## Sn4Bi2P [R-3m]
r2SCAN+SOC results
DOS within ~0.4 eV of EF: 0.369 states/eV per atom

## Co7Ni2Cu [P3m1, no. 156]
OFR2 results
DOS within ~0.4 eV of EF: 0.840 states/eV per atom
spin polarisation of the electronic states near the Fermi level: -62.13 %
maximum local spin moment: 1.708 Bohr magnetons

## TiRhAl5 [P4/mmm], Co substituting for Rh, 1 in 4
PBEsol results
DOS within ~0.4 eV of EF: 0.411 states/eV per atom

## BaPt2Zn4 [P42/mnm, no. 136]
PBEsol results
DOS within ~0.4 eV of EF: 0.297 states/eV per atom